When neutral antisite platinum on the tellurium sublattice (Pt(Te)) (site 3 of 4) in ordered PtS0.25Se0.75Te [Pm] (24-site supercell) is calculated with r2SCAN+rVV10, the average nearest-neighbor outward relaxation at the defect site is -0.059 Å and the maximum host-atom displacement Δr_max is 0.128 Å. We ran r2SCAN on a neutral oxygen-site vacancy (V(O)) (site 2 of 3) in ordered KTa0.5Nb0.5O3 [Imm2] (30-site supercell) and found that its average nearest-neighbor outward relaxation at the defect site is 0.053 Å and its maximum host-atom displacement Δr_max is 0.118 Å. When a neutral aluminum-site vacancy (V(Al)) in Al2Pd5 [P-1] (28-site supercell) is calculated with r2SCAN, the average nearest-neighbor outward relaxation at the defect site is -0.024 Å and the maximum host-atom displacement Δr_max is 0.105 Å. We ran r2SCAN on neutral antisite copper on the astatine sublattice (Cu(At)) in AtCuO2Sr2 [R-3m] (42-site supercell) and found that its average nearest-neighbor outward relaxation at the defect site is -0.027 Å and its maximum host-atom displacement Δr_max is 0.046 Å. We ran r2SCAN on a neutral iridium-site vacancy (V(Ir)) (site 3 of 4) in Ir9PtW2 [P4/mmm] (48-site supercell) and found that its average nearest-neighbor outward relaxation at the defect site is -0.038 Å and its maximum host-atom displacement Δr_max is 0.060 Å. We ran r2SCAN on a neutral calcium-site vacancy (V(Ca)) in Ca3NTe [Pm-3m] (40-site supercell) and found that its average nearest-neighbor outward relaxation at the defect site is 0.135 Å and its maximum host-atom displacement Δr_max is 0.185 Å. We ran r2SCAN on a neutral selenium-site vacancy (V(Se)) (site 1 of 6) in ordered Cd0.625Hg0.375Se0.75Te0.25 [P1] (32-site supercell) and found that its average nearest-neighbor outward relaxation at the defect site is -0.095 Å and its maximum host-atom displacement Δr_max is 1.696 Å. When a neutral rhodium-site vacancy (V(Rh)) in Mg2Rh2Sr [I4/mmm] (25-site supercell) is calculated with r2SCAN, the average nearest-neighbor outward relaxation at the defect site is 0.047 Å and the maximum host-atom displacement Δr_max is 0.077 Å. When a neutral sulfur-site vacancy (V(S)) in Hf4N2SZn [P-6m2] (32-site supercell) is calculated with r2SCAN, the average nearest-neighbor outward relaxation at the defect site is -0.011 Å and the maximum host-atom displacement Δr_max is 0.065 Å. When a neutral indium-site vacancy (V(In)) in InPd2Th2 [P4/mbm] (30-site supercell) is calculated with r2SCAN, the average nearest-neighbor outward relaxation at the defect site is 0.004 Å and the maximum host-atom displacement Δr_max is 0.098 Å. We ran r2SCAN on a neutral palladium-site vacancy (V(Pd)) in As2CaLaPd2 [P-3m1] (24-site supercell) and found that its average nearest-neighbor outward relaxation at the defect site is -0.016 Å and its maximum host-atom displacement Δr_max is 0.043 Å. When neutral antisite zirconium on the hafnium sublattice (Zr(Hf)) in HfN4TaZr2 [P-6m2] (32-site supercell) is calculated with r2SCAN, the average nearest-neighbor outward relaxation at the defect site is 0.020 Å and the maximum host-atom displacement Δr_max is 0.021 Å.